Task: estimate the optB88-vdW//rev-vdW-DF2 result for the reaction IrCp(CO)* → Ir(CO)* + (Cp)* on Si-terminated IrSi(011) (axes b < a < c) (remark: this method puts whole depositions too far uphill).
Answer: reaction energy (each species adsorbed separately) -0.21 eV

Task: estimate the r²SCAN on r²SCAN+rVV10 geometries result for the reaction Si-CH3 + H2O → Si-OH + CH4 of one molecule with one Si-CH3 bond in amorphous SiC:H with a hydrogen content of 42 at.% (simulation cell Si40C44H60) (avg. over 3 typical bond sites) (remark: the same calculation in r2SCAN+rVV10 missed its lab check on reaction energies; the glass is a bond-switching model).
Answer: reaction energy (from the free gas and the empty glass, with the by-product removed to the gas, negative if favourable) -1.40 eV

Task: estimate the RPBE//r²SCAN+rVV10 result for the reaction Cl* + H* → HCl(g) (recombinative desorption) at two neighbouring atoms of a step's edge (Si-Cl and Si-H) on otherwise H-passivated Si(001)-2×1 surface with non-rebonded SB steps (4.73 nm² supercell) (remark: not checked against measurements; its electronic state is in doubt).
Answer: reaction energy (to the separated products) 2.55 eV

Task: estimate the r²SCAN+rVV10//rev-vdW-DF2 result for *CHC(C)OH → *CHC(C)O + *H over Rh(211) (remark: not checked against measurements; the slab's lower magnetic state isn't used).
Answer: reaction energy (each species adsorbed separately) 0.13 eV